Computed values

With GGA-PBEsol, we obtain for AuCd-type MoPt (uniaxial strain ∥ [001]: +1%) (remark: without LO-TO splitting) a top zone-centre optical mode of 221 cm-1.
Calculations on InGaZnO4 in R3m, rhombohedral (+1% (0001) biaxial strain) with optPBE-vdW yield a total energy per atom referenced to zero strain of 1.727 meV/atom and an avg. in-plane stress (+ = tension) of 2.393 GPa.